HISS run on Mg3Y2 in P4/mmm, neutral Mg vacancy (site 3 of 4), 40-atom cell finished: D(E) averaged from about 0.4 eV below to about 0.4 eV above EF = 0.651 states/eV per atom
PET-OMat-S (machine-learned potential) run on AlPt2Mn(110) in P4/mmm, 4.0 Å film (remark: not the ground state) finished: specific surface energy = 1.6 J/m^2